Computed values

With PET-MAD-S 1.6 (machine-learned potential), we obtain for Ta₂LiKO₆ (space group Pmm2, no. 25) a V/N of 13 Å3/atom. With DFT (LDA), we obtain for Bi₂Cu₂LaBa (space group P3̄m1, no. 164) a N(E) within ~0.2 eV of EF of 0.551 states/eV per atom.